First-principles data

## bare Si(100), with buckled dimers (p(2×2)), surface Si atom (bonded to 3 Si, and to C of the adsorbate; 0.3 Å below the adsorbate-free surface's top heavy atom) beside reacted AlMe2(OiPr) (split into C4H10AlO (on Si) and CH3 (on Si)), coverage 0.85 per nm²
r²SCAN+rVV10 results
remark: other products may be lower
d_min(Si–Si): 2.36 Å
longest Si–Si bond: 2.41 Å
distance from surface Si to the bonded C atom of the adsorbate: 1.89 Å